First-principles data

Crystal; Symmetry; Case; Theory; Remark; Result
aqueous [ZrCl2(OH)3(H2O)]⁻; -; octahedral, singlet; ωB97M-V/SMD//B3LYP-D4 with 12 explicit outer waters; -; total charge on the outer waters from IAO population analysis -0.21 e
SeH⁻ + H dissociation channel of electron attachment to an isolated H2Se molecule; -; -; B2GP-PLYP-D3(BJ)//ωB97X-D3(BJ); not checked against measurements; 0 K thermochemical threshold energy 1.14 eV
amorphous In-Ga-Zn oxide (In:Ga:Zn = 2:1:1); -; "In atom (neighbours O at 2.06, 2.08, 2.15 and 2.15 Å; nearest metal Ga at 2.97 Å; 2.15 Å from the defect) at an O vacancy (charge +1; the missing O was bonded to 1 In, 2 Ga and 1 Zn; nearest metals Ga at 1.8 Å, Ga at 1.9 Å, In at 2.2 Å, Zn at 2.2 Å and In at 3.7 Å)"; LAK on r²SCAN geometries; "a learned potential made the glass; this form is never the stable one in HSE06"; "s contribution to the local spin moment in the PAW sphere 0.022 electrons; p contribution to the atom's net spin in its projector augmented-wave (PAW) sphere 0.019 electrons; l = 2 spin population in the atom's PAW augmentation sphere 0.009 electrons"
atomic Br adsorbed on hydroxylated anatase TiO2(001), with 4.7 terminal OH per nm²; -; surface concentration 0.78E14 cm-2; r²SCAN+rVV10; the real surface's reconstruction is left out; "adsorbate charge state from Bader charge analysis (net charge, electron gain negative) -0.13 e; ΔE_vac on adsorption 0.34 eV; size of the Hirshfeld-partitioned spin moment on the adsorbed species 0.75 Bohr magnetons"
the gas-phase dissociative ionization e⁻ + HfF2Cl → HfF2⁺ + Cl + 2 e⁻; -; -; ωB97M-V//ωB97X-D3(BJ); not checked against measurements; 0 K thermochemical threshold energy 12.77 eV
gas-phase ion-pair formation e⁻ + c-C4F8 → c-C4F7⁺ + F⁻ + e⁻; -; parent molecule: octafluorocyclobutane; r²SCAN-D4//ωB97X-D3(BJ); not checked against measurements; 0 K thermochemical threshold energy 11.57 eV
Ta2C; P-3m1; -; optB86b-vdW on r²SCAN geometries; -; E_f (against diamond) -0.66 eV per atom
single Zr adatom on clean Si(100)-p(2×2) with buckled dimers; -; -; rev-vdW-DF2; "the same calculation in r2SCAN+rVV10 missed its lab check on barriers; assumes that the spin changes freely along the path"; E_d (hopping, easiest direction) 1.846 eV
amorphous InHfO_x with In/Hf = 5/1 (atomic ratio); -; -; r²SCAN; "a learned potential made the glass; not checked against measurements"; "fraction of 5-fold coordinated Hf atoms 2 %; fraction of 6-fold coordinated Hf atoms 63 %; fraction of 7-fold coordinated Hf atoms 33 %; fraction of 8-fold coordinated Hf atoms 2 %"
gaseous BiI; -; -; PBE0-D3(BJ); spin-orbit coupling is treated only roughly; "electric dipole moment 2.26 D; HOMO energy level -6.08 eV; calculated HOMO–LUMO gap 3.11 eV; E_ZPE 1.1 kJ/mol; standard molar entropy at 298 K 274 J/(mol K); harmonic frequency of the strongest IR band 179 1/cm"
bare Cu(111) surface; -; "reaction C5H7O2* + H2O → Hacac + OH* at a full inhibitor layer of acetylacetone (enol) (bound by Hacac → C5H7O2* + ½ H2; 2.7 per nm²), 1.48 nm² surface unit cell, gas-phase pressure of 10 Pa"; transition-state theory on optB88-vdW//r²SCAN+rVV10; "r2SCAN+rVV10 missed its lab check on layers' densities and losses; an upper limit; from a constrained structure, not a true saddle; with estimated vibrations"; log10 of the fraction of impinging molecules that react at 250 °C -5.0
Gd-doped polar orthorhombic Hf0.5Zr0.5O2 (Pca2₁) with Gd on 6.25% of cation sites and charge-compensating vacancies on 1.56% of O sites; -; (001)-oriented film at -2% epitaxial strain, biaxial, one Hf15Zr15Gd2O63 special quasirandom structure, uniform switching in which polar layers become spacers and vice versa; r²SCAN+rVV10; "this method missed its lab check; real films switch at far lower fields"; "intrinsic switching field from the maximum slope of the energy path, forward 11.2 MV/cm; E_c (intrinsic, max. path slope, backward) 7.4 MV/cm"
baddeleyite-type hafnium dioxide; -; point defect W_i, charge +3, spin 1/2, about C1 symmetry, nucleus: O with 1 W at 2.08 Å and 3 Hf at 2.10 to 2.29 Å, 2.08 Å from the atom with the most spin; HSE06; -; "smallest-magnitude principal value of the ¹⁷O hyperfine tensor -0.13 MHz; ¹⁷O HFC principal value A_ii (second largest in magnitude) 2.22 MHz; ¹⁷O A-tensor eigenvalue of largest magnitude -12.9 MHz; core-polarisation term of the isotropic ¹⁷O HFCC 2.23 MHz"
aqueous [CrO3(O2)]²⁻; -; "tetrahedral, singlet, ligand bound by 1 O; ligand, in any protonation state: peroxide"; B3LYP-D4/C-PCM with no outer waters; -; "Cr–ligand bond length (O donor) 1.766 Å; shortest bond length from Cr to oxo 1.611 Å; longest bond length from Cr to oxo 1.625 Å"
the reaction SiCl2CH2CHCH2* → CH2CHCH2* + SiCl2* on Si-terminated MnP-type RhSi(011) (axes b < a < c); -; -; harmonic transition-state theory on RPBE//rev-vdW-DF2; -; "200 °C forward rate constant, log10(k/s⁻¹) 12.1; 300 °C forward rate constant, log10(k/s⁻¹) 12.5; 400 °C forward rate constant, log10(k/s⁻¹) 12.7; base-10 logarithm of the per-site reverse rate constant in s⁻¹ at 300 °C and unit coverages 7.5"
neutral Mo atom interacting with a neutral Cd atom in vacuum; -; lowest state found, a positive value means Cd is the positive end of the dipole; scalar-relativistic r²SCAN; -; "permanent dipole moment (PDM) at R = 1.4 Å -1.20 D; permanent dipole moment (PDM) at R = 1.5 Å -2.38 D; permanent dipole moment (PDM) at R = 1.6 Å -2.33 D; permanent dipole moment (PDM) at R = 1.8 Å -0.11 D; permanent dipole moment (PDM) at R = 2 Å -0.30 D; permanent dipole moment (PDM) at R = 2.2 Å -0.37 D"